Relaxed structures from a DFT study of Co substituting for Ru at the coincidence interface of RuAl(110) with O-terminated α-quartz SiO2(0001)

They can include metastable forms and reference structures, such as a clean host or a free molecule. Learned potentials proposed many of the starting structures, and made any amorphous part.

A slab (Al66CoO72Ru65Si30, net moment 2.4 μB), relaxed in r2SCAN with the first 38 atoms held:
234
Lattice="0 8.4365 0 -14.9137 0 0 0 0 36.77" pbc="T T F"
Si -7.204 1.386 15.148
Si -12.244 1.448 15.185
Si -4.684 5.603 15.159
Si -9.737 5.685 15.162
Si -14.626 5.866 15.25
Si -2.287 1.564 15.309
O -5.94 1.934 15.997
O -3.353 5.96 16.013
O -13.342 0.714 16.137
O -10.944 1.733 16.104
O -10.786 4.905 16.141
O -5.75 5.009 16.231
O -13.321 6.007 16.181
O -8.534 6.11 16.173
O -8.107 0.61 16.287
O -1.005 1.626 16.315
O -3.445 1.168 16.419
O -0.766 5.387 16.441
Al -2.356 5.418 17.439
Al -5.171 1.172 17.478
Al -14.395 1.254 17.497
Ru -10.044 3.383 17.598
Ru -6.549 3.363 17.613
Al -11.093 0.989 17.743
Al -8.234 5.227 17.739
Al -11.251 5.661 17.727
Ru -9.485 7.542 17.656
Ru -12.856 7.611 17.681
Ru -3.693 7.573 17.708
Al -8.305 1.555 17.815
Ru -0.801 3.388 17.809
Al -14.129 5.356 17.78
Ru -6.838 7.683 17.772
Al -2.236 1.227 17.909
Ru -3.743 3.349 17.896
Al -5.337 5.646 17.859
Ru -0.823 7.485 17.901
Ru -12.723 3.238 17.984
O -13.852 2.837 6.517
O -3.941 2.789 6.521
O -1.364 6.989 6.505
O -8.907 2.72 6.586
O -11.408 6.956 6.597
O -6.42 6.984 6.592
O -14.807 1.982 7.498
O -4.862 2.013 7.596
O -12.312 6.102 7.625
O -2.321 6.217 7.552
O -9.785 1.904 7.669
O -7.322 6.194 7.673
Si -13.894 3.189 8.095
Si -8.885 3.176 8.137
Si -3.904 3.239 8.073
Si -6.386 7.439 8.143
Si -1.371 7.437 8.058
Si -11.425 7.354 8.165
O -2.025 0.365 8.55
O -9.603 4.502 8.649
O -4.53 4.609 8.583
O -12.162 0.229 8.694
O -7.047 0.356 8.652
O -14.597 4.505 8.655
O -2.671 2.876 9.045
O -12.681 2.799 9.083
O -7.62 2.884 9.101
O -10.179 7.028 9.141
O -5.139 7.108 9.112
O -0.158 7.074 9.058
Si -2.125 1.497 9.687
Si -14.579 5.692 9.74
Si -4.608 5.717 9.746
Si -12.166 1.428 9.769
Si -7.103 1.506 9.777
Si -9.632 5.644 9.784
O -10.678 1.66 10.346
O -13.098 5.897 10.349
O -0.686 1.806 10.356
O -8.163 5.87 10.413
O -3.164 5.987 10.425
O -5.651 1.749 10.45
O -3.145 0.978 10.832
O -8.156 1.051 10.917
O -5.643 5.191 10.875
O -13.168 1.053 10.992
O -10.643 5.183 10.966
O -0.664 5.326 10.961
Si -4.582 1.187 11.531
Si -9.639 1.251 11.516
Si -7.1 5.387 11.538
Si -14.644 1.339 11.579
Si -12.116 5.461 11.561
Si -2.138 5.508 11.582
O -5.074 8.215 12.143
O -0.335 0.001 12.245
O -7.547 3.987 12.211
O -2.606 4.08 12.176
O -10.072 8.299 12.213
O -12.646 4.135 12.306
O -9.653 2.456 12.591
O -12.094 6.667 12.632
O -4.42 2.252 12.74
O -14.619 2.487 12.719
O -7.03 6.534 12.672
O -2.111 6.602 12.781
Si -8.616 3.459 13.312
Si -3.534 3.455 13.337
Si -6.039 7.633 13.307
Si -11.106 7.738 13.321
Si -13.642 3.555 13.438
Si -1.216 7.783 13.425
O -6.903 0.408 13.913
O -11.974 0.524 13.895
O -4.506 4.581 13.928
O -9.375 4.741 13.912
O -14.522 4.74 14.098
O -2.161 0.431 14.164
O -7.919 2.687 14.528
O -5.181 6.995 14.503
O -10.321 7.054 14.541
O -12.827 2.853 14.633
O -2.597 2.951 14.567
O -0.221 7.22 14.566
Ru -12.732 1.352 19.649
Ru -6.719 1.247 19.701
Ru -3.724 5.442 19.714
Ru -9.725 5.492 19.737
Ru -0.83 5.542 19.744
Ru -0.732 1.232 19.795
Ru -9.741 1.258 19.776
Ru -3.824 1.291 19.783
Al -8.246 3.376 19.758
Al -5.326 3.402 19.847
Ru -12.699 5.442 19.76
Ru -6.783 5.498 19.777
Al -11.222 7.582 19.753
Al -5.238 7.583 19.803
Al -14.317 3.422 19.931
Al -11.106 3.402 19.912
Al -2.228 3.351 19.895
Al -14.138 7.592 19.856
Al -8.26 7.598 19.858
Al -2.346 7.637 19.882
Al -8.213 1.248 21.874
Al -14.181 1.265 21.919
Al -11.243 1.277 21.89
Al -5.292 1.275 21.912
Al -2.282 1.257 21.895
Ru -12.71 3.38 21.928
Ru -9.697 3.365 21.94
Ru -6.779 3.382 21.892
Ru -3.777 3.368 21.916
Al -14.214 5.49 21.898
Al -11.207 5.477 21.898
Al -8.257 5.503 21.902
Al -5.248 5.475 21.874
Al -2.29 5.491 21.914
Ru -12.693 7.591 21.895
Ru -9.748 7.602 21.908
Ru -6.741 7.586 21.924
Ru -3.792 7.595 21.926
Ru -0.779 7.593 21.915
Ru -0.796 3.373 21.972
Ru -12.711 1.246 24.035
Ru -9.73 1.272 24.011
Ru -6.759 1.261 24.023
Ru -3.772 1.263 24.009
Ru -0.788 1.26 24.016
Al -14.168 3.372 24.035
Al -11.233 3.374 24.03
Al -8.212 3.377 24.026
Al -5.291 3.371 23.996
Al -2.296 3.374 24.035
Ru -12.716 5.499 24.027
Ru -9.733 5.476 24.025
Ru -6.745 5.489 24.01
Ru -3.781 5.487 24.012
Ru -0.785 5.486 24.016
Al -14.218 7.592 24.023
Al -11.214 7.591 24.021
Al -8.262 7.591 24.034
Al -2.271 7.59 24.027
Al -5.262 7.596 24.05
Al -8.257 1.235 26.089
Al -14.231 1.285 26.103
Al -11.203 1.269 26.079
Al -5.25 1.252 26.119
Al -2.277 1.254 26.108
Ru -3.822 3.375 26.086
Ru -0.761 3.375 26.112
Al -14.226 5.463 26.103
Al -11.214 5.48 26.079
Al -8.247 5.512 26.084
Al -5.255 5.497 26.122
Al -2.277 5.494 26.109
Ru -3.741 7.592 26.145
Ru -12.641 3.372 26.244
Ru -9.688 3.376 26.179
Ru -6.798 3.373 26.177
Ru -12.771 7.594 26.213
Ru -9.832 7.59 26.242
Ru -6.76 7.594 26.153
Ru -0.737 7.591 26.207
Al -2.313 3.374 27.987
Ru -12.697 1.33 28.151
Ru -9.722 1.254 28.215
Ru -6.783 1.312 28.244
Al -14.325 3.373 28.245
Al -5.224 3.375 28.181
Ru -12.7 5.418 28.153
Ru -6.784 5.437 28.244
Ru -9.721 5.494 28.211
Al -8.211 7.593 28.205
Al -5.26 7.594 28.165
Ru -3.743 1.261 28.33
Ru -0.81 1.255 28.286
Co -8.305 3.373 28.294
Ru -3.745 5.488 28.33
Ru -0.81 5.491 28.289
Al -2.251 7.592 28.262
Ru -11.02 3.376 28.422
Ru -14.079 7.592 28.431
Ru -11.457 7.59 28.439
Al -5.305 1.266 30.126
Al -5.307 5.489 30.126
Al -8.189 0.957 30.228
Al -14.137 1.192 30.161
Al -2.234 1.974 30.221
Ru -12.787 3.372 30.245
Al -2.242 4.771 30.221
Al -14.138 5.551 30.163
Al -8.191 5.789 30.227
Al -11.22 1.325 30.27
Al -11.22 5.421 30.27
Ru -9.826 7.591 30.296

A slab (Al66CoO72Ru65Si30, net moment 3.3 μB), relaxed in r2SCAN with the first 38 atoms held:
234
Lattice="0 8.4365 0 -14.9137 0 0 0 0 36.77" pbc="T T F"
Si -7.204 1.386 15.148
Si -12.244 1.448 15.185
Si -4.684 5.603 15.159
Si -9.737 5.685 15.162
Si -14.626 5.866 15.25
Si -2.287 1.564 15.309
O -5.94 1.934 15.997
O -3.353 5.96 16.013
O -13.342 0.714 16.137
O -10.944 1.733 16.104
O -10.786 4.905 16.141
O -5.75 5.009 16.231
O -13.321 6.007 16.181
O -8.534 6.11 16.173
O -8.107 0.61 16.287
O -1.005 1.626 16.315
O -3.445 1.168 16.419
O -0.766 5.387 16.441
Al -2.356 5.418 17.439
Al -5.171 1.172 17.478
Al -14.395 1.254 17.497
Ru -10.044 3.383 17.598
Ru -6.549 3.363 17.613
Al -11.093 0.989 17.743
Al -8.234 5.227 17.739
Al -11.251 5.661 17.727
Ru -9.485 7.542 17.656
Ru -12.856 7.611 17.681
Ru -3.693 7.573 17.708
Al -8.305 1.555 17.815
Ru -0.801 3.388 17.809
Al -14.129 5.356 17.78
Ru -6.838 7.683 17.772
Al -2.236 1.227 17.909
Ru -3.743 3.349 17.896
Al -5.337 5.646 17.859
Ru -0.823 7.485 17.901
Ru -12.723 3.238 17.984
O -13.852 2.837 6.517
O -3.941 2.79 6.521
O -1.364 6.99 6.505
O -8.908 2.72 6.586
O -11.407 6.956 6.597
O -6.42 6.984 6.592
O -14.808 1.983 7.497
O -4.862 2.013 7.596
O -12.312 6.103 7.625
O -2.321 6.217 7.552
O -9.785 1.904 7.669
O -7.322 6.194 7.673
Si -13.895 3.189 8.094
Si -8.886 3.176 8.137
Si -3.904 3.239 8.073
Si -6.387 7.439 8.143
Si -1.371 7.437 8.058
Si -11.425 7.354 8.165
O -2.025 0.366 8.55
O -9.603 4.502 8.649
O -4.53 4.609 8.583
O -12.162 0.229 8.694
O -7.048 0.356 8.652
O -14.597 4.506 8.655
O -2.671 2.876 9.045
O -12.682 2.799 9.083
O -7.621 2.885 9.101
O -10.179 7.028 9.141
O -5.139 7.108 9.113
O -0.158 7.075 9.059
Si -2.125 1.498 9.687
Si -14.579 5.693 9.74
Si -4.608 5.717 9.747
Si -12.166 1.429 9.769
Si -7.103 1.506 9.777
Si -9.632 5.644 9.784
O -10.679 1.66 10.346
O -13.098 5.897 10.349
O -0.686 1.807 10.356
O -8.163 5.87 10.413
O -3.164 5.987 10.425
O -5.652 1.749 10.45
O -3.145 0.979 10.832
O -8.156 1.052 10.917
O -5.643 5.191 10.875
O -13.168 1.052 10.992
O -10.643 5.183 10.966
O -0.664 5.325 10.961
Si -4.582 1.187 11.531
Si -9.64 1.251 11.516
Si -7.101 5.386 11.538
Si -14.645 1.339 11.579
Si -12.116 5.461 11.561
Si -2.138 5.507 11.582
O -5.074 8.215 12.142
O -0.335 0 12.245
O -7.547 3.987 12.211
O -2.607 4.08 12.176
O -10.073 8.299 12.212
O -12.646 4.135 12.306
O -9.654 2.456 12.592
O -12.094 6.667 12.633
O -4.42 2.252 12.741
O -14.619 2.486 12.719
O -7.03 6.534 12.672
O -2.111 6.602 12.781
Si -8.617 3.459 13.312
Si -3.534 3.455 13.337
Si -6.039 7.633 13.307
Si -11.106 7.738 13.321
Si -13.642 3.555 13.438
Si -1.216 7.782 13.425
O -6.902 0.408 13.913
O -11.974 0.524 13.895
O -4.506 4.581 13.928
O -9.375 4.741 13.912
O -14.522 4.74 14.098
O -2.161 0.431 14.164
O -7.919 2.687 14.528
O -5.181 6.995 14.502
O -10.321 7.054 14.541
O -12.827 2.853 14.633
O -2.597 2.951 14.567
O -0.221 7.22 14.565
Ru -12.732 1.353 19.648
Ru -6.72 1.248 19.701
Ru -3.725 5.443 19.714
Ru -9.725 5.492 19.738
Ru -0.831 5.543 19.743
Ru -0.733 1.231 19.795
Ru -9.741 1.258 19.777
Ru -3.823 1.291 19.783
Al -8.246 3.376 19.761
Al -5.328 3.401 19.847
Ru -12.699 5.441 19.759
Ru -6.782 5.498 19.776
Al -11.221 7.583 19.755
Al -5.241 7.584 19.804
Al -14.32 3.422 19.929
Al -11.103 3.402 19.913
Al -2.229 3.352 19.893
Al -14.135 7.593 19.856
Al -8.261 7.599 19.859
Al -2.347 7.637 19.882
Al -8.214 1.249 21.874
Al -14.182 1.266 21.914
Al -11.241 1.276 21.892
Al -5.292 1.275 21.91
Al -2.284 1.256 21.895
Ru -12.71 3.38 21.923
Ru -9.696 3.365 21.943
Ru -6.78 3.382 21.895
Ru -3.78 3.369 21.915
Al -14.215 5.489 21.893
Al -11.206 5.478 21.9
Al -8.258 5.503 21.901
Al -5.248 5.476 21.872
Al -2.292 5.492 21.914
Ru -12.693 7.591 21.898
Ru -9.748 7.602 21.913
Ru -6.742 7.587 21.925
Ru -3.793 7.595 21.924
Ru -0.777 7.593 21.914
Ru -0.799 3.374 21.97
Ru -12.718 1.242 24.029
Ru -9.726 1.279 24.015
Ru -6.757 1.264 24.023
Ru -3.774 1.263 24.01
Ru -0.787 1.261 24.011
Al -14.165 3.373 24.029
Al -11.242 3.374 24.022
Al -8.211 3.377 24.044
Al -5.292 3.371 24
Al -2.304 3.375 24.029
Ru -12.723 5.504 24.022
Ru -9.729 5.469 24.029
Ru -6.744 5.487 24.01
Ru -3.784 5.488 24.014
Ru -0.784 5.487 24.012
Al -14.216 7.592 24.031
Al -11.216 7.592 24.031
Al -8.265 7.591 24.037
Al -5.26 7.596 24.048
Al -2.269 7.59 24.024
Al -11.225 1.265 26.046
Al -11.236 5.485 26.046
Al -8.231 1.236 26.088
Al -14.231 1.283 26.102
Al -5.254 1.257 26.125
Al -2.276 1.254 26.103
Ru -3.826 3.375 26.091
Ru -0.769 3.376 26.091
Al -14.226 5.465 26.102
Al -8.221 5.514 26.085
Al -5.259 5.493 26.128
Al -2.276 5.495 26.103
Ru -6.754 7.594 26.15
Ru -3.734 7.592 26.137
Ru -12.631 3.373 26.237
Ru -9.684 3.377 26.229
Ru -6.807 3.374 26.206
Ru -0.734 7.592 26.203
Ru -12.77 7.594 26.267
Ru -9.827 7.591 26.251
Al -2.306 3.374 27.981
Ru -9.765 1.189 28.137
Ru -9.764 5.56 28.133
Ru -12.682 1.358 28.158
Al -14.337 3.373 28.191
Al -5.246 3.375 28.187
Ru -12.684 5.391 28.16
Al -8.146 7.593 28.239
Al -5.221 7.593 28.155
Ru -6.754 1.284 28.256
Ru -3.73 1.267 28.327
Ru -0.812 1.265 28.284
Ru -6.754 5.466 28.258
Ru -3.73 5.481 28.328
Ru -0.811 5.482 28.284
Al -2.24 7.592 28.254
Ru -10.979 3.376 28.442
Ru -8.379 3.374 28.433
Ru -14.102 7.592 28.468
Ru -11.5 7.59 28.519
Al -14.128 1.166 30.148
Al -5.266 1.248 30.134
Co -12.74 3.372 30.145
Al -5.266 5.499 30.134
Al -14.128 5.581 30.149
Al -11.197 1.309 30.238
Al -8.331 1.362 30.167
Al -2.221 1.983 30.226
Al -2.221 4.764 30.226
Al -11.196 5.438 30.238
Al -8.333 5.386 30.166
Ru -9.699 7.593 30.211

A slab (Al66CoO72Ru65Si30, net moment 4 μB), relaxed in r2SCAN with the first 38 atoms held:
234
Lattice="0 8.4365 0 -14.9137 0 0 0 0 36.77" pbc="T T F"
Si -7.204 1.386 15.148
Si -12.244 1.448 15.185
Si -4.684 5.603 15.159
Si -9.737 5.685 15.162
Si -14.626 5.866 15.25
Si -2.287 1.564 15.309
O -5.94 1.934 15.997
O -3.353 5.96 16.013
O -13.342 0.714 16.137
O -10.944 1.733 16.104
O -10.786 4.905 16.141
O -5.75 5.009 16.231
O -13.321 6.007 16.181
O -8.534 6.11 16.173
O -8.107 0.61 16.287
O -1.005 1.626 16.315
O -3.445 1.168 16.419
O -0.766 5.387 16.441
Al -2.356 5.418 17.439
Al -5.171 1.172 17.478
Al -14.395 1.254 17.497
Ru -10.044 3.383 17.598
Ru -6.549 3.363 17.613
Al -11.093 0.989 17.743
Al -8.234 5.227 17.739
Al -11.251 5.661 17.727
Ru -9.485 7.542 17.656
Ru -12.856 7.611 17.681
Ru -3.693 7.573 17.708
Al -8.305 1.555 17.815
Ru -0.801 3.388 17.809
Al -14.129 5.356 17.78
Ru -6.838 7.683 17.772
Al -2.236 1.227 17.909
Ru -3.743 3.349 17.896
Al -5.337 5.646 17.859
Ru -0.823 7.485 17.901
Ru -12.723 3.238 17.984
O -13.853 2.836 6.517
O -3.941 2.789 6.521
O -1.363 6.99 6.505
O -8.908 2.72 6.586
O -11.408 6.956 6.597
O -6.419 6.984 6.592
O -14.808 1.982 7.498
O -4.862 2.013 7.596
O -12.311 6.102 7.625
O -2.321 6.217 7.551
O -9.785 1.904 7.668
O -7.321 6.194 7.673
Si -13.895 3.188 8.094
Si -8.886 3.176 8.137
Si -3.904 3.239 8.073
Si -6.386 7.439 8.143
Si -1.371 7.437 8.057
Si -11.425 7.354 8.165
O -2.025 0.365 8.55
O -9.603 4.502 8.649
O -4.53 4.609 8.583
O -12.162 0.229 8.694
O -7.047 0.356 8.652
O -14.597 4.505 8.655
O -2.671 2.876 9.045
O -12.681 2.799 9.082
O -7.621 2.884 9.101
O -10.179 7.028 9.141
O -5.139 7.108 9.112
O -0.158 7.074 9.058
Si -2.125 1.498 9.687
Si -14.579 5.692 9.74
Si -4.608 5.717 9.746
Si -12.166 1.428 9.769
Si -7.103 1.506 9.776
Si -9.632 5.644 9.784
O -10.678 1.66 10.346
O -13.098 5.896 10.349
O -0.686 1.807 10.356
O -8.163 5.87 10.413
O -3.164 5.987 10.425
O -5.651 1.749 10.45
O -3.145 0.978 10.832
O -8.156 1.051 10.917
O -5.642 5.191 10.875
O -13.168 1.053 10.992
O -10.643 5.183 10.966
O -0.664 5.326 10.96
Si -4.582 1.187 11.531
Si -9.639 1.251 11.516
Si -7.1 5.387 11.538
Si -14.645 1.339 11.579
Si -12.116 5.461 11.561
Si -2.138 5.507 11.582
O -5.074 8.215 12.142
O -0.335 0.001 12.245
O -7.547 3.987 12.211
O -2.606 4.08 12.176
O -10.072 8.299 12.212
O -12.646 4.135 12.306
O -9.653 2.456 12.591
O -12.094 6.667 12.632
O -4.42 2.253 12.74
O -14.619 2.487 12.719
O -7.03 6.534 12.672
O -2.111 6.602 12.781
Si -8.616 3.459 13.312
Si -3.534 3.455 13.337
Si -6.039 7.633 13.307
Si -11.106 7.738 13.32
Si -13.642 3.555 13.438
Si -1.216 7.783 13.425
O -6.903 0.407 13.913
O -11.974 0.524 13.895
O -4.506 4.581 13.928
O -9.375 4.741 13.912
O -14.522 4.741 14.098
O -2.161 0.431 14.164
O -7.919 2.687 14.528
O -5.181 6.995 14.503
O -10.321 7.053 14.541
O -12.827 2.853 14.633
O -2.597 2.951 14.567
O -0.221 7.22 14.566
Ru -12.732 1.352 19.648
Ru -6.721 1.247 19.701
Ru -3.725 5.444 19.715
Ru -9.725 5.491 19.738
Ru -0.831 5.542 19.741
Ru -0.731 1.233 19.794
Ru -9.74 1.259 19.777
Ru -3.823 1.29 19.785
Al -8.244 3.375 19.761
Al -5.326 3.401 19.847
Ru -12.699 5.441 19.759
Ru -6.783 5.498 19.777
Al -11.219 7.583 19.753
Al -5.24 7.584 19.804
Al -14.318 3.422 19.928
Al -11.104 3.401 19.911
Al -2.232 3.351 19.891
Al -14.135 7.593 19.855
Al -8.262 7.598 19.86
Al -2.349 7.638 19.88
Al -8.217 1.249 21.878
Al -14.183 1.265 21.915
Al -11.239 1.277 21.891
Al -5.292 1.274 21.909
Al -2.281 1.257 21.895
Ru -12.71 3.38 21.922
Ru -9.696 3.365 21.94
Ru -6.778 3.382 21.897
Ru -3.778 3.368 21.919
Al -14.216 5.49 21.893
Al -11.204 5.477 21.899
Al -8.26 5.502 21.905
Al -5.247 5.476 21.872
Al -2.29 5.491 21.915
Ru -12.689 7.591 21.896
Ru -9.749 7.602 21.913
Ru -6.742 7.587 21.924
Ru -3.792 7.595 21.924
Ru -0.781 7.593 21.909
Ru -0.798 3.374 21.968
Ru -12.714 1.251 24.027
Ru -9.732 1.275 24.023
Ru -6.757 1.266 24.023
Ru -3.772 1.263 24.009
Ru -0.786 1.264 24.013
Al -14.167 3.372 24.032
Al -11.239 3.373 24.019
Al -8.215 3.377 24.04
Al -5.288 3.371 24.008
Al -2.295 3.375 24.036
Ru -12.719 5.493 24.019
Ru -9.735 5.471 24.036
Ru -6.743 5.484 24.01
Ru -3.782 5.487 24.013
Ru -0.782 5.483 24.014
Al -14.217 7.592 24.004
Al -11.225 7.591 24.036
Al -8.258 7.59 24.031
Al -5.26 7.596 24.045
Al -2.266 7.59 24.021
Al -8.231 1.235 26.091
Al -14.212 1.288 26.105
Al -11.243 1.26 26.08
Al -5.257 1.261 26.123
Al -2.276 1.259 26.102
Ru -3.812 3.374 26.1
Ru -0.752 3.375 26.105
Al -14.207 5.46 26.105
Al -11.253 5.489 26.08
Al -8.221 5.514 26.087
Al -5.262 5.489 26.127
Al -2.276 5.489 26.102
Ru -6.748 7.594 26.148
Ru -3.736 7.592 26.13
Ru -12.624 3.373 26.245
Ru -9.688 3.376 26.2
Ru -6.811 3.374 26.206
Ru -12.779 7.593 26.201
Ru -9.813 7.591 26.234
Ru -0.739 7.591 26.181
Al -2.268 3.374 27.996
Ru -9.754 1.197 28.149
Ru -9.752 5.551 28.144
Ru -12.727 1.272 28.215
Al -14.256 3.371 28.2
Al -5.251 3.375 28.178
Ru -12.731 5.473 28.218
Al -8.146 7.593 28.227
Al -5.219 7.593 28.158
Ru -0.792 1.237 28.294
Ru -6.757 1.285 28.263
Ru -3.735 1.272 28.314
Ru -6.757 5.464 28.266
Ru -3.734 5.475 28.313
Ru -0.79 5.51 28.293
Co -14.187 7.594 28.32
Al -2.272 7.591 28.25
Ru -11.008 3.376 28.424
Ru -8.404 3.372 28.419
Ru -11.429 7.589 28.428
Al -5.259 1.272 30.136
Al -5.257 5.476 30.136
Al -8.33 1.391 30.173
Al -14.251 1.589 30.216
Al -2.241 1.94 30.213
Al -2.241 4.806 30.212
Al -14.256 5.15 30.218
Al -8.333 5.353 30.172
Ru -9.633 7.591 30.238
Al -11.219 1.197 30.266
Ru -12.595 3.373 30.312
Al -11.217 5.547 30.266
